Calculated properties

Q: What does optB88-vdW//rev-vdW-DF2 give for the reaction MoOCl4* + SiH3* → MoOCl3* + SiH3Cl* on Mo/Si-terminated tetragonal MoSi2(110) (remark: this method puts whole depositions too far uphill)?
A: The reaction energy at infinite separation of the adsorbed species is -0.61 eV.

Q: What does ωB97M-V//r2SCAN+rVV10 give for acetic acid adsorbed on Si(111), with one Cl on each top Si atom (molecular adsorbate, areal density 0.87 nm⁻²) (remark: not checked against measurements)?
A: The adsorption energy E_ads (negative = exothermic) is -0.26 eV.

Q: What does B2GP-PLYP-D3(BJ)//ωB97X-D3(BJ) give for the reaction Ru(CO)2(g) + e⁻ → Ru(CO)⁻(g) + CO(g) (remark: not checked against measurements; spin-contaminated)?
A: The thermochemical reaction threshold ΔE(0 K) is 1.01 eV.

Q: What does r2SCAN meta-GGA give for a Ga atom (bonded to 4 O; 3.81 Å from the defect) at an O vacancy holding one H (charge -1; as H on metal; the missing O was bonded to 3 In and 1 Ga; nearest metals In at 1.6 Å, In at 1.8 Å, In at 2.2 Å, Zn at 3.5 Å and Ga at 3.6 Å) in InGaZnO4 in the amorphous state (remark: such values missed their lab check; a learned potential made the glass; metals trap two of the electrons, and in HSE06 such forms are almost never as stable as charge +1; the sign means little, as η is near 1)?
A: The C_Q(⁷¹Ga) is -14.9 MHz and the asymmetry parameter of the nuclear quadrupole interaction is 0.90.

Task: estimate the r2SCAN meta-GGA result for CoSi2 (cobalt disilicide) (Fm-3m) (fluorite-type structure, under a constant hydrostatic pressure of 8 GPa, in shear on (001) along [110], other stresses relaxed, stress and strain counted from the hydrostatic state).
Answer: enthalpy per atom relative to the unsheared state at a shear strain of 1.4% 0.8 meV atom⁻¹, enthalpy per atom relative to the unsheared state at a shear strain of 3.5% 5.0 meV atom⁻¹, enthalpy per atom relative to the unsheared state at a shear strain of 7% 19.8 meV atom⁻¹ and enthalpy per atom relative to the unsheared state at a shear strain of 10.5% 42.9 meV atom⁻¹

Q: What does r2SCAN with HSE06 band edges give for Mn at an interstitial site (Mn_i) in alpha-aluminum oxide (remark: a lower state may be missing; a further charge may be stable)?
A: The most positive thermodynamically stable charge state is 4 e and the lower limit of the stable charge states is 0.00 e.

Task: estimate the r2SCAN meta-GGA result for As at an interstitial site (As_i) in α-quartz silica (remark: the spin is unsure; a lower state may be missing).
Answer: unpaired-spin count for q = +3 0.0, unpaired-spin count for q = +2 1, unpaired-spin count for q = 0 1, unpaired-spin count for q = -1 0.0, unpaired-spin count for q = -2 1 and unpaired-spin count for q = -3 0.0

Q: What does B3LYP-D4/C-PCM with no outer waters give for aqueous [TaF2(OH)3(H2O)] (distorted octahedral, singlet)?
A: The shortest Ta–F bond distance is 1.953 angstrom, the length of the longest tantalum–fluorine bond is 1.964 angstrom, the shortest bond distance r(Ta–OH) is 1.879 angstrom, the maximum Ta–OH bond distance is 1.946 angstrom and the Ta–O(H2O) bond length is 2.281 angstrom.